DFT results

gaseous SnF4(AsH3), name: (arsine)tetrafluorotin by ωB97M-V//ωB97X-D3(BJ) => Sn 5s character of the excess-electron orbital in the fragmented anion 43 %, F 2p character of the excess-electron orbital in the fragmented anion 32 %, Sn 5p character of the excess-electron orbital in the fragmented anion 17 %, portion of the attached electron's MO in the fragmented anion not spanned by the occupied free-atom shells 6 %, root-mean-square (RMS) radius of the attached electron's orbital in the fragmented anion 1.8 Å